Q: What does r²SCAN+U give for Sc₁₁W₁₂MoO₄₈ (#10)?
A: The density is 7.02 g/cm³ and the energy above competing phases is 0 meV/atom.

Task: estimate the r2SCAN result for SrAg₃As₂ (#12).
Answer: density 7.22 g/cm³, energy above competing phases 29 meV/atom, cohesive energy 3.14 eV/atom and states at Fermi level 0.22 per eV per atom

Q: What does r2SCAN give for Ti₃NbC₂ (#166)?
A: The density is 5.36 g/cm³, the energy above competing phases is 79 meV/atom, the cohesive energy is 6.63 eV/atom and the states at Fermi level is 0.74 per eV per atom.

Task: estimate the r²SCAN+rVV10 result for HfZr3O8 (P-1).
Answer: density 6.91 g/cm³, energy above competing phases 0 meV/atom and cohesive energy 7.77 eV/atom

Task: estimate the r2SCAN result for Sr4Zr4O11 (Pm).
Answer: density 5.32 g/cm³, energy above competing phases 57 meV/atom and cohesive energy 6.63 eV/atom

Task: estimate the r2SCAN result for Zr₄CN₃ (#221).
Answer: density 7.07 g/cm³, energy above competing phases 5 meV/atom, cohesive energy 7.33 eV/atom and states at Fermi level 0.29 per eV per atom

In experiments on BiOF (P4/nmm), the density is 9 g/cm³ (zavaritskite, synthetic).
Q: What does r2SCAN give for zavaritskite (BiOF)?
A: The density is 9.31 g/cm³, the energy above competing phases is -23 meV/atom and the cohesive energy is 3.94 eV/atom.

Task: estimate the r²SCAN+rVV10 result for LiScSeS (#156).
Answer: density 3.26 g/cm³, energy above competing phases 43 meV/atom and cohesive energy 4.80 eV/atom